detailed balance with unit sticking on RPBE//rev-vdW-DF2 run on Cu(dmap)2 adsorbed on Al-terminated θ-CuAl2(001), dmap: 1-dimethylamino-2-propoxide (remark: the same calculation in rev-vdW-DF2 missed its lab check on binding energies; a bond is so stretched that an adsorbate may be little more than its pieces) finished: log10 of the desorption rate constant in s⁻¹ (200 °C) = -7.6, log10 of the desorption rate constant in s⁻¹ (300 °C) = -2.9, log10 of the desorption rate constant in s⁻¹ (400 °C) = 0.4
detailed balance with unit sticking on rev-vdW-DF2 run on Al(N,N'-dimethylacetamidinate)(C2H5)2 fragment on Al/Co-terminated CoAl(110), Me-amd: N,N'-dimethylacetamidinate (remark: this method missed its lab check on binding energies) finished: log10 of the desorption rate constant in s⁻¹ (200 °C) = 0.9
detailed balance with unit sticking on rev-vdW-DF2 run on Al(N,N'-dimethylacetamidinate)Cl2 fragment on Al/Ir-terminated IrAl(110), Me-amd: N,N'-dimethylacetamidinate (remark: this method missed its lab check on binding energies) finished: log10 of the desorption rate constant in s⁻¹ (200 °C) = -1.0, log10 of the desorption rate constant in s⁻¹ (300 °C) = 2.8
detailed balance with unit sticking on optB88-vdW//rev-vdW-DF2 run on NO(ads) on Rh(100) (remark: the same calculation in rev-vdW-DF2 missed its lab check on binding energies) finished: log10 of the desorption rate constant in s⁻¹ (200 °C) = -11.6, log10 of the desorption rate constant in s⁻¹ (300 °C) = -6.7, log10 of the desorption rate constant in s⁻¹ (400 °C) = -3.3
detailed balance with unit sticking on RPBE//rev-vdW-DF2 run on surface-bound Al(CH3)Cl2 on aluminum-terminated NiAl(100) (remark: the same calculation in rev-vdW-DF2 missed its lab check on binding energies) finished: log10 of the desorption rate constant in s⁻¹ (200 °C) = -0.3, log10 of the desorption rate constant in s⁻¹ (300 °C) = 2.7, log10 of the desorption rate constant in s⁻¹ (400 °C) = 4.8
detailed balance with unit sticking on rev-vdW-DF2 run on Si-terminated HfSi(210) (lattice constants b < c < a) with adsorbed SiF2I2 (remark: this method missed its lab check on binding energies; an adsorbate has partly split) finished: log10 of the desorption rate constant in s⁻¹ (200 °C) = -4.7, log10 of the desorption rate constant in s⁻¹ (300 °C) = -1.1, log10 of the desorption rate constant in s⁻¹ (400 °C) = 1.5
detailed balance with unit sticking on optB88-vdW//rev-vdW-DF2 run on Al(EtCp)I2 adsorbed on Al-terminated Ni2Al3(10-11) (remark: the same calculation in rev-vdW-DF2 missed its lab check on binding energies; an adsorbate's ring lies on the surface, and has nearly left its metal; some starts fell apart, so it may be short-lived) finished: log10 of the desorption rate constant in s⁻¹ (200 °C) = -14.0, log10 of the desorption rate constant in s⁻¹ (300 °C) = -8.3, log10 of the desorption rate constant in s⁻¹ (400 °C) = -4.4
detailed balance with unit sticking on optB88-vdW//rev-vdW-DF2 run on AlF3 adsorbed on the ZrAl3(110) surface, D0₂₃ structure, Al-terminated (remark: the same calculation in rev-vdW-DF2 missed its lab check on binding energies) finished: log10 of the desorption rate constant in s⁻¹ (200 °C) = -7.1, log10 of the desorption rate constant in s⁻¹ (300 °C) = -3.0, log10 of the desorption rate constant in s⁻¹ (400 °C) = -0.1
detailed balance with unit sticking on optB88-vdW//rev-vdW-DF2 run on Hacac(ads) on Ir(100), Hacac: acetylacetone (enol) (remark: the same calculation in rev-vdW-DF2 missed its lab check on binding energies) finished: log10 of the desorption rate constant in s⁻¹ (200 °C) = -2.9, log10 of the desorption rate constant in s⁻¹ (300 °C) = 1.1, log10 of the desorption rate constant in s⁻¹ (400 °C) = 3.9
detailed balance with unit sticking on RPBE//rev-vdW-DF2 run on vtms adsorbed on Al/Cu-terminated η2-CuAl(001) (axes b < c < a), vtms: vinyltrimethylsilane, SiC5H12 (remark: the same calculation in rev-vdW-DF2 missed its lab check on binding energies) finished: log10 of the desorption rate constant in s⁻¹ (200 °C) = 11.4, log10 of the desorption rate constant in s⁻¹ (300 °C) = 12.5, log10 of the desorption rate constant in s⁻¹ (400 °C) = 13.3
detailed balance with unit sticking on optB88-vdW//rev-vdW-DF2 run on SiH3N(CH3)2 adsorbed on Sc/Si-terminated ScSi(010) (axes c < a < b) (remark: the same calculation in rev-vdW-DF2 missed its lab check on binding energies; some starts fell apart, so it may be short-lived) finished: log10 of the desorption rate constant in s⁻¹ (200 °C) = 0.5, log10 of the desorption rate constant in s⁻¹ (300 °C) = 3.7, log10 of the desorption rate constant in s⁻¹ (400 °C) = 5.8
detailed balance with unit sticking on optB88-vdW//rev-vdW-DF2 run on Al(N(CH3)2)2Cl adsorbed on Al/Ru-terminated RuAl(110) (remark: the same calculation in rev-vdW-DF2 missed its lab check on binding energies) finished: log10 of the desorption rate constant in s⁻¹ (200 °C) = -11.3, log10 of the desorption rate constant in s⁻¹ (300 °C) = -5.9, log10 of the desorption rate constant in s⁻¹ (400 °C) = -2.2